Simulation summary

## YPd$_{15}$Sn$_{4}$ (P4/mmm), element: Sn
r2SCAN results
¹¹⁹Sn Δδ$_{IS}$ (max − min over sites): 0.03 mm/s
ΔE$_{Q}$(¹¹⁹Sn): 0.07 mm/s